Computed values

crystal	space group	method	ΔEf [eV atom⁻¹]
MgBe₂Se₃	Cc	r2SCAN meta-GGA	-1.1
CaAg₂GaF₈	P2/m	r2SCAN meta-GGA	-2.5